Calculated properties

Crystal; Space group; System; Method; Density of states within about 0.2 eV of the Fermi level [states/eV per atom]
Nb3B2(101); P4/mbm; 7.2 Å film; r2SCAN; 0.509